{"formula": "m-HfO₂ (1̄11) slab in vacuum (P21/c, 6 cation layers)", "case": "unpassivated, 44 Å² cell containing 1 Mg_Hf and 1 oxygen vacancy, dopants in the first cation layer at the surface", "xc": "r2SCAN+rVV10", "remark": "this method missed its lab check", "segregation energy from the film's middle (negative if favorable) [eV per Mg]": -1.905}